Simulation summary

- Mg16Ta7NbN24 (space group Pm): r²SCANh atomic volume 13.1 A^3/atom
- monoclinic Nb3MgO8(010) surface (space group Cm, no. 8): r2SCAN energy of adsorption of NH3 at a metal or metalloid ion site -1.37 eV
- tetragonal Sn2BeMgP4 (space group I-4, no. 82): DD-RSH-CAM with spin-orbit coupling theoretical E_gap 1.95 eV
- tetragonal CuNi4La2Ge3(100) surface (space group P-4m2, no. 115), non-spin-polarized: r2SCAN specific surface energy 1.37 J m⁻²
- triclinic SrSi7P10 (space group P1, no. 1): DD-r²SCANH with spin-orbit coupling DD-r2SCANH minimum direct gap minus fundamental gap 0.12 eV
- CaBi2Ta2O9 (space group Cmc21): r²SCAN+rVV10 shear modulus μ 68 GPa, modulus of elasticity 162 GPa
- Sc8Te (space group I4/mmm): PBEsol atomic volume 22.9 A^3/atom
- Y2IrGe (space group P21/m): r2SCAN E_form -0.94 eV atom⁻¹